{"formula": "PtHfS4", "sg": "P-3m1", "xc": "LDA", "remark": "without LO-TO splitting", "highest optical phonon frequency at Γ [cm-1]": 341}